Calculated properties

| Crystal | Symmetry | Method | Result |
|---|---|---|---|
| Zr₃Tc₂Au intermetallic | P4/mmm, tetragonal | r2SCAN meta-GGA | Im ε_inter at ħω = 0.5 eV 44; Im ε_inter at ħω = 0.75 eV 26; Im ε_inter at ħω = 1 eV 21; Im ε_inter at ħω = 1.25 eV 21; Im ε_inter at ħω = 1.5 eV 25; Im ε_inter at ħω = 2 eV 22 |
| LaYRhIr intermetallic | F-43m, cubic | r2SCAN meta-GGA | Im ε_inter at ħω = 0.5 eV 91; Im ε_inter at ħω = 0.75 eV 55; Im ε_inter at ħω = 1 eV 38; Im ε_inter at ħω = 1.25 eV 27; Im ε_inter at ħω = 1.5 eV 20; Im ε_inter at ħω = 2 eV 15 |
| Sc₄Ga₃Sn intermetallic | Imm2, orthorhombic | r2SCAN meta-GGA | Im ε_inter at ħω = 3 eV 11; Im ε_inter at ħω = 5 eV 11 |
| Pd₅Ga₂Al intermetallic | Pbam, orthorhombic | r2SCAN meta-GGA | Im ε_inter at ħω = 0.5 eV 67; Im ε_inter at ħω = 0.75 eV 77; Im ε_inter at ħω = 1 eV 61; Im ε_inter at ħω = 1.25 eV 35; Im ε_inter at ħω = 1.5 eV 23; Im ε_inter at ħω = 2 eV 16 |
| Hf₂AsP | R3m, rhombohedral | r2SCAN meta-GGA | Im ε_inter at ħω = 3 eV 14; Im ε_inter at ħω = 5 eV 10 |
| YSc₂GeC | P4/mmm, tetragonal | r2SCAN meta-GGA | Im ε_inter at ħω = 3 eV 15; Im ε_inter at ħω = 5 eV 7.4 |
| MgPd2In | Cmcm | r2SCAN meta-GGA | Im ε_inter at ħω = 0.5 eV 58; Im ε_inter at ħω = 0.75 eV 21; Im ε_inter at ħω = 1 eV 8.6; Im ε_inter at ħω = 1.25 eV 4.6; Im ε_inter at ħω = 1.5 eV 3.0; Im ε_inter at ħω = 2 eV 3.9 |
| tantalum nickel silicide (TaNiSi) | P2₁/m, monoclinic | r2SCAN meta-GGA | Im ε_inter at ħω = 3 eV 18; Im ε_inter at ħω = 5 eV 11 |